tetragonal Ta2RhPd [P4/mmm, #123] | PET-OMat-S (machine-learned potential) | elastic tensor component C44: 107.6 GPa | isotropic Poisson ratio (VRH): 0.351 | vL (polycrystal): 4.530 km s⁻¹ | transverse sound velocity vt of the polycrystalline aggregate: 2.169 km s⁻¹ | Debye temperature from elastic wave velocities: 287.3 K
rhombohedral Ba2AuP [R3m, #160] | PET-OMAD-S (machine-learned potential) | elastic tensor component C44: 16.55 GPa | isotropic Poisson ratio (VRH): 0.311 | vL (polycrystal): 2.719 km s⁻¹ | transverse sound velocity vt of the polycrystalline aggregate: 1.424 km s⁻¹ | Debye temperature from elastic wave velocities: 144.8 K
BaHOI [P63mc] | MACE-MPA-0 (machine-learned potential) | elastic tensor component C44: 1.87 GPa | isotropic Poisson ratio (VRH): 0.393
trigonal ordered Mg2Ge0.5Si0.5O4 [P3m1, #156] | PET-OMAD-S+D3(BJ) (machine-learned potential) | elastic tensor component C44: 75.97 GPa | isotropic Poisson ratio (VRH): 0.263 | vL (polycrystal): 7.704 km s⁻¹ | transverse sound velocity vt of the polycrystalline aggregate: 4.371 km s⁻¹ | Debye temperature from elastic wave velocities: 660.6 K
KRuF6 [R-3] | SevenNet-l3i5 (machine-learned potential) | elastic tensor component C44: 8.91 GPa | isotropic Poisson ratio (VRH): 0.159 | vL (polycrystal): 2.148 km s⁻¹ | transverse sound velocity vt of the polycrystalline aggregate: 1.368 km s⁻¹ | Debye temperature from elastic wave velocities: 166.1 K
In4AuSb5 [R3m] | PET-OMat-S (machine-learned potential) | elastic tensor component C44: 6.42 GPa | isotropic Poisson ratio (VRH): 0.387 | vL (polycrystal): 2.983 km s⁻¹ | transverse sound velocity vt of the polycrystalline aggregate: 1.282 km s⁻¹ | Debye temperature from elastic wave velocities: 131.8 K
cubic ZrAgZn2 [Fm-3m, #225] | LDA | elastic tensor component C44: 81.73 GPa | isotropic Poisson ratio (VRH): 0.332 | vL (polycrystal): 4.892 km s⁻¹ | transverse sound velocity vt of the polycrystalline aggregate: 2.453 km s⁻¹ | Debye temperature from elastic wave velocities: 328.9 K
rhombohedral KRhSe2 [R3m, #160] | PET-OMAD-S (machine-learned potential) | elastic tensor component C44: 25.16 GPa | isotropic Poisson ratio (VRH): 0.291 | vL (polycrystal): 4.070 km s⁻¹ | transverse sound velocity vt of the polycrystalline aggregate: 2.209 km s⁻¹ | Debye temperature from elastic wave velocities: 260.6 K
cubic PbTiF6 [Fm-3m, #225] | HSEsol | elastic tensor component C44: 5.58 GPa | isotropic Poisson ratio (VRH): 0.354
tetragonal Sc3Cu2Zn [P4/mmm, #123] | PET-OMat-S (machine-learned potential) | elastic tensor component C44: 51.66 GPa | isotropic Poisson ratio (VRH): 0.287 | vL (polycrystal): 5.085 km s⁻¹ | transverse sound velocity vt of the polycrystalline aggregate: 2.780 km s⁻¹ | Debye temperature from elastic wave velocities: 353.9 K
tetragonal Ba2AgCu [P4/mmm, #123] | PET-MAD-S 1.6 (machine-learned potential) | elastic tensor component C44: 11.26 GPa | isotropic Poisson ratio (VRH): 0.322 | vL (polycrystal): 2.838 km s⁻¹ | transverse sound velocity vt of the polycrystalline aggregate: 1.456 km s⁻¹ | Debye temperature from elastic wave velocities: 153.6 K
CsYBiH [P3m1] | PET-MAD-S 1.6 (machine-learned potential) | elastic tensor component C44: 8.66 GPa | isotropic Poisson ratio (VRH): 0.328 | vL (polycrystal): 2.396 km s⁻¹ | transverse sound velocity vt of the polycrystalline aggregate: 1.212 km s⁻¹ | Debye temperature from elastic wave velocities: 120.1 K
trigonal ZrWSe3Te [P3m1, #156] | rVV10 | elastic tensor component C44: 16.65 GPa | isotropic Poisson ratio (VRH): 0.225
rhombohedral KNa2Au3BiSb [R3m, #160] | PET-OMat-S+D3(BJ) (machine-learned potential) | elastic tensor component C44: 17.66 GPa | isotropic Poisson ratio (VRH): 0.325 | vL (polycrystal): 2.435 km s⁻¹ | transverse sound velocity vt of the polycrystalline aggregate: 1.241 km s⁻¹ | Debye temperature from elastic wave velocities: 140.5 K
rhombohedral BaMgS2O8 [R-3, #148] | SevenNet-0+D3(BJ) (machine-learned potential) | elastic tensor component C44: 40.37 GPa | isotropic Poisson ratio (VRH): 0.241 | vL (polycrystal): 5.168 km s⁻¹ | transverse sound velocity vt of the polycrystalline aggregate: 3.019 km s⁻¹ | Debye temperature from elastic wave velocities: 426.5 K
LaNaOTe [P4/nmm] | SevenNet-l3i5 (machine-learned potential) | elastic tensor component C44: 17.76 GPa | isotropic Poisson ratio (VRH): 0.301 | vL (polycrystal): 3.836 km s⁻¹ | transverse sound velocity vt of the polycrystalline aggregate: 2.046 km s⁻¹ | Debye temperature from elastic wave velocities: 235.1 K
hexagonal BaPtZn [P6_3/mmc, #194] | PET-OMat-S (machine-learned potential) | elastic tensor component C44: 19.34 GPa | isotropic Poisson ratio (VRH): 0.360 | vL (polycrystal): 2.936 km s⁻¹ | transverse sound velocity vt of the polycrystalline aggregate: 1.372 km s⁻¹ | Debye temperature from elastic wave velocities: 153.4 K
hexagonal Zr4AuInN2 [P-6m2, #187] | MACE-MPA-0 (machine-learned potential) | elastic tensor component C44: 60.94 GPa | isotropic Poisson ratio (VRH): 0.317 | vL (polycrystal): 5.192 km s⁻¹ | transverse sound velocity vt of the polycrystalline aggregate: 2.687 km s⁻¹ | Debye temperature from elastic wave velocities: 347.3 K
K2NaRhH6 [P-3m1] | PBEsol | elastic tensor component C44: 4.96 GPa | isotropic Poisson ratio (VRH): 0.223 | vL (polycrystal): 3.574 km s⁻¹ | transverse sound velocity vt of the polycrystalline aggregate: 2.134 km s⁻¹ | Debye temperature from elastic wave velocities: 277.3 K
TiIrCoGe [I-4m2] | PET-OMat-S (machine-learned potential) | elastic tensor component C44: 76.40 GPa | isotropic Poisson ratio (VRH): 0.356
trigonal HgZn2SSe2 [P3m1, #156] | PET-MAD-S 1.6 (machine-learned potential) | elastic tensor component C44: 21.41 GPa | isotropic Poisson ratio (VRH): 0.325 | vL (polycrystal): 3.833 km s⁻¹ | transverse sound velocity vt of the polycrystalline aggregate: 1.953 km s⁻¹ | Debye temperature from elastic wave velocities: 226.7 K
tetragonal TiNb2Ru3 [P4/mmm, #123] | PET-OMat-S (machine-learned potential) | elastic tensor component C44: 70.75 GPa | isotropic Poisson ratio (VRH): 0.358 | vL (polycrystal): 5.715 km s⁻¹ | transverse sound velocity vt of the polycrystalline aggregate: 2.689 km s⁻¹ | Debye temperature from elastic wave velocities: 360.8 K
Ga2AlAsSb2 [P3m1] | PET-OMat-S (machine-learned potential) | elastic tensor component C44: 26.49 GPa | isotropic Poisson ratio (VRH): 0.248 | Vickers hardness HV from an empirical formula: 4.487 GPa | vL (polycrystal): 4.310 km s⁻¹ | transverse sound velocity vt of the polycrystalline aggregate: 2.494 km s⁻¹ | Debye temperature from elastic wave velocities: 271.1 K
rhombohedral HfSi6C2Ge5 [R3m, #160] | MACE-MPA-0 (machine-learned potential) | elastic tensor component C44: 22.34 GPa | isotropic Poisson ratio (VRH): 0.346 | vL (polycrystal): 5.199 km s⁻¹ | transverse sound velocity vt of the polycrystalline aggregate: 2.524 km s⁻¹ | Debye temperature from elastic wave velocities: 316.1 K
rhombohedral Ta2V3Ge [R-3m, #166] | MACE-MPA-0 (machine-learned potential) | elastic tensor component C44: 97.64 GPa | isotropic Poisson ratio (VRH): 0.290 | vL (polycrystal): 5.316 km s⁻¹ | transverse sound velocity vt of the polycrystalline aggregate: 2.892 km s⁻¹ | Debye temperature from elastic wave velocities: 388.7 K
BaVSbO6 [P312] | PET-OMAD-S (machine-learned potential) | elastic tensor component C44: 32.38 GPa | isotropic Poisson ratio (VRH): 0.322 | vL (polycrystal): 5.234 km s⁻¹ | transverse sound velocity vt of the polycrystalline aggregate: 2.680 km s⁻¹ | Debye temperature from elastic wave velocities: 364.1 K
hexagonal ZrAu2Al [P6_3/mmc, #194] | PET-OMat-S (machine-learned potential) | elastic tensor component C44: 49.78 GPa | isotropic Poisson ratio (VRH): 0.351 | vL (polycrystal): 4.111 km s⁻¹ | transverse sound velocity vt of the polycrystalline aggregate: 1.969 km s⁻¹ | Debye temperature from elastic wave velocities: 248.0 K
beta-TeO3, at 4 GPa | PBEsol | elastic tensor component C44: 172.1 GPa | isotropic Poisson ratio (VRH): 0.158 | vL (polycrystal): 6.325 km s⁻¹ | transverse sound velocity vt of the polycrystalline aggregate: 4.031 km s⁻¹ | Debye temperature from elastic wave velocities: 589.0 K
tetragonal AgGaGeO4 [I-4, #82] | PET-OMAD-S (machine-learned potential) | elastic tensor component C44: 24.35 GPa | isotropic Poisson ratio (VRH): 0.369 | vL (polycrystal): 4.412 km s⁻¹ | transverse sound velocity vt of the polycrystalline aggregate: 2.010 km s⁻¹ | Debye temperature from elastic wave velocities: 276.1 K
hexagonal Zr4RuAlN2 [P-6m2, #187] | PET-MAD-S 1.6 (machine-learned potential) | elastic tensor component C44: 78.41 GPa | isotropic Poisson ratio (VRH): 0.259 | vL (polycrystal): 6.399 km s⁻¹ | transverse sound velocity vt of the polycrystalline aggregate: 3.651 km s⁻¹ | Debye temperature from elastic wave velocities: 481.5 K
trigonal BaTiV2O8 [P-3m1, #164] | PET-OMAD-S (machine-learned potential) | elastic tensor component C44: 27.65 GPa | isotropic Poisson ratio (VRH): 0.311 | vL (polycrystal): 5.561 km s⁻¹ | transverse sound velocity vt of the polycrystalline aggregate: 2.914 km s⁻¹ | Debye temperature from elastic wave velocities: 389.9 K
cubic Ta2WNb [F-43m, #216] | PBEsol | elastic tensor component C44: 66.98 GPa | isotropic Poisson ratio (VRH): 0.359 | vL (polycrystal): 4.570 km s⁻¹ | transverse sound velocity vt of the polycrystalline aggregate: 2.143 km s⁻¹ | Debye temperature from elastic wave velocities: 279.4 K